Computed values

According to PBE0-D3(BJ), the gas-phase reaction Sc(OtBu)3 → Sc(OtBu)2 + OtBu has a length of the Sc-O bond to the dissociating ligand before dissociation of 1.871 Å, a Wiberg-Mayer bond order to the leaving group (total) of 0.89, a relaxed force constant of the bond that breaks of 344 N/m, an atoms-in-molecules (AIM) charge on the leaving ligand in the reactant of -0.70 e and an electronic dissociation energy to frozen fragments of 482 kJ/mol.

According to PBE0-D3(BJ), the gas-phase reaction ScCl2(OH) → ScCl2 + OH has a length of the Sc-O bond to the dissociating ligand before dissociation of 1.825 Å, a Wiberg-Mayer bond order to the leaving group (total) of 1.05, a relaxed force constant of the bond that breaks of 413 N/m, an atoms-in-molecules (AIM) charge on the leaving ligand in the reactant of -0.65 e and an electronic dissociation energy to frozen fragments of 532 kJ/mol.